compound, space group, system, functional, remark, result
"the aqueous conversion of [Ag(C2H3O2)(OH)]⁻ (linear, singlet, ligand bound by 1 carboxyl O) to [Ag(C2H3O2)(OH)(H2O)]⁻ (T-shaped, singlet, ligand bound by 1 carboxyl O)", -, "balanced by liquid water; ligand, in any protonation state: acetate", ωB97M-V/SMD//B3LYP-D4 with no outer waters, not checked against measurements, standard Gibbs free energy change at 25 °C 24.6 kJ mol⁻¹
zinc-blende gallium monophosphide, -, "Pt_Ga defect, net magnetization 1 μB (q = -2), 0 μB (q = -3)", DD-r2SCAN, such values missed their lab check, free-to-bound emission linewidth at 0 K (hole capture in charge state -3) 0.14 eV
MgO, Fm-3m, "Ga on Mg's site next to N on O's site, charge -1, spin 1/2, about C4v symmetry, nucleus: Mg with 6 O at 1.97 to 2.12 Å, 4.46 Å from the atom with the most spin", r2SCAN on HSE06 geometries, this charge is never the stable one, ²⁵Mg NQCC -8.48 MHz; net unpaired spin inside the atomic Voronoi polyhedron 0.011 electrons
reaction SiClF3* → SiClF2* + F* on Si-terminated ZrSi2(021) (axes c < a < b), -, -, r2SCAN+rVV10//rev-vdW-DF2, the same calculation in rev-vdW-DF2 missed its lab check; the saddle is mainly another motion than the bond's breaking, forward activation barrier from the adsorbed reactant 0.38 eV; TS energy vs. gas-phase reactant 0.10 eV
additional Br atom in a-Ti42Si8N50, -, "one amorphous cell, energetically most favourable site, Ti 2.50 Å, Ti 2.60 Å, Ti 2.71 Å, Ti 2.84 Å, Ti 3.12 Å nearby", r²SCAN, "a most stable site has a host atom moved to another place, and a lower one may have been missed; a learned potential made the glass", ω_min of the three Br vibrational modes in the frozen-host approximation 103 cm⁻¹; vibrational wavenumber of Br in the frozen host (intermediate of three modes) 163 cm⁻¹; highest of the three Br vibrational frequencies with host atoms fixed 228 cm⁻¹
"indium gallium oxide (amorphous, 2 In per 1 Ga)", -, "O atom (neighbours Ga at 1.91 Å (which has 6 O), Ga at 1.98 Å (5 O), In at 2.05 Å (5 O), In at 2.55 Å (6 O); 2.38 Å from the defect) at an O vacancy holding one H (charge -1; as H on metal; the missing O was bonded to 2 In and 1 Ga; nearest metals Ga at 1.9 Å, In at 2.1 Å, In at 2.3 Å, In at 3.2 Å and Ga at 3.3 Å)", HSE06 ΔSCF on r2SCAN geometries, "not checked against measurements; a learned potential made the glass; metals trap two of the electrons, and in HSE06 such forms are almost never as stable as charge +1; without the cell's charged background, about 0.2 eV higher per unit of positive charge", O 1s core-level binding energy shift relative to the O average in the defect-free film -0.13 eV
Ni2Al3, P-3m1, "antimony diffusion via vacancies, begun from Sb on an Ni site and an Ni vacancy, lowest pair configuration with Sb relocated to an Al site", optB86b-vdW on r2SCAN geometries, not checked against measurements; an upper bound; activation energies built on it missed their lab check, migration barrier within the (001) plane 2.55 eV; upper limit on the migration energy for diffusion in all three dimensions 2.78 eV; energy of the highest solute–vacancy exchange transition state above the lowest-energy solute–vacancy pair 2.17 eV
decomposition of adsorbed CH3CHCHC to adsorbed CH2CHCHC and adsorbed H on the silicon-terminated (10-11) face of hexagonal MoSi2, -, -, r2SCAN+rVV10//rev-vdW-DF2, the same calculation in rev-vdW-DF2 missed its lab check, forward activation barrier from the adsorbed reactant 1.49 eV
4H-carborundum, P63mc, "nearest-neighbor As_Si–F_C pair, 4H, q = +2, sites: C (4 Si at 1.89 Å) and Si (4 C at 1.89–1.90 Å)", r²SCAN, -, "C Bader charge (mean of 2 atoms, 3.3 Å from defect centre) -2.73 e; Si Bader charge (mean of 2 atoms, 3.5 Å from defect centre) 2.75 e; C Bader charge (mean of 2 atoms, 3.6 Å from defect centre) -2.73 e; net atomic charge from Bader analysis for one C atom 3.7 Å from the center of the defect -2.72 e; net atomic charge from Bader analysis for one Si atom 4.1 Å from the center of the defect 2.73 e"
Ga-doped antipolar orthorhombic Pbca ZrO2 with 6.25% Ga on the cation sites and 1.56% charge-compensating O vacancies on the O sites, -, "in-plane lattice fixed to the polar phase's (111) plane at +2% biaxial strain, most stable orientation of this phase, one Zr30Ga2O63 special quasirandom structure", r2SCAN+rVV10, not checked against measurements, "min(a_pc, b_pc, c_pc) 5.070 angstrom; median of the three pseudocubic lattice parameters 5.121 angstrom; pseudocubic long-axis length 5.279 angstrom"
hexagonal gallium mononitride, -, "nearest-neighbor Al_Ga–Be_Ga pair, net magnetization 1 μB (q = 0), 0 μB (q = -1)", r²SCAN, one charge would lose its carrier to a band; from an extrapolated curve; such values missed their lab check, "relaxation energy in charge state 0, from the equilibrium geometry of charge state -1 0.54 eV; Huang–Rhys factor on the q = 0 potential energy surface, starting from the q = -1 structure 16"
wurtzite ZnO alloyed with Cd at 25% of the cation sites, -, "(0001) epitaxial film, biaxial strain of +3%, alloy modelled by one Zn36Cd12O48 SQS, spatially uniform P reversal passing through hexagonal BN-like layers", r2SCAN+rVV10, -, mean anion–cation relative displacement 0.984 angstrom; effective anion charge averaged over the switching path -2.10 e
bixbyite In2O3, Ia-3, "Er on In's site, on the 24d site with 6 O neighbours at a mean 2.19 Å", DD-RSH-CAM, a further charge may be stable, sole stable charge state 0.00 e
zinc-blende indium monophosphide, -, "In_P defect, charge 0, spin 1, about C3v symmetry, nucleus: In with 3 P at 2.56 to 2.57 Å and 1 In at 2.65 Å, 2.65 Å from the atom with the most spin", HSE, the isotropic part lacks core polarization, ¹¹⁵In hyperfine A-tensor eigenvalue with the smallest absolute value -121 MHz; intermediate-magnitude principal value of the ¹¹⁵In hyperfine tensor -121 MHz; largest-magnitude principal value of the ¹¹⁵In hyperfine tensor -125 MHz
bare Rh(111), -, "ordered monolayer of the alcohol C8H18O (R-OH → RO* + ½ H2, R = octyl), 5.36 molecules per nm², 1 per cell", BEEF-vdW on rev-vdW-DF2 geometries, not checked against measurements, "ΔE_rxn per molecule (vs uncoated surface + gas, negative if favourable) -0.40 eV; work function Φ of the uncoated substrate 5.36 eV"
C, Fd-3m, "Au on C's site, net spin 2 μB at charge -1 and 1 μB at charge -2", r2SCAN + one-dimensional multiphonon theory with HSE06 coupling, "the carrier changes its orbital on the way; from an extrapolated curve; other routes probably dominate; such values missed their lab check badly, and real capture can be far faster", "direct multiphonon-emission cross section for conduction-band electron capture at 300 K, q = -1 1.4e-19 cm²"